compound & system & theory & remark & ν̃_harm [cm^-1] \\
\hline
α-cristobalite SiO2(101) surface with 4.9 single silanol groups per nm² & band of the bend of OH bonded to Si (the highest in wavenumber of 3 such; one mode per cell) at the reacting site after the step Si-O-H* + HfCl4 → Si-O-HfCl3* + HCl (earlier: SiCl4 binds at O-H and loses Cl as HCl, then H2O replaces the grafted group's Cl with OH, releasing HCl (three times)), cell covering 1.6 square nanometres & r2SCAN+rVV10 & such values missed their lab check in r2SCAN+rVV10; the product may have lower forms & 1185 \\